Calculations on ⅔ H + ⅓ CN on the C face of 3C-SiC(111) at +0.8% strain with DFT (PBEsol) (remark: counted from the hydrogen-terminated face) yield an induced surface stress of 0.0539 N/m. Calculations on a two-thirds H-terminated, one-third Br-terminated Si(111) surface held at −1% strain with DFT (PBEsol) (remark: counted from the hydrogen-terminated face) yield an induced surface stress of 0.0713 N/m.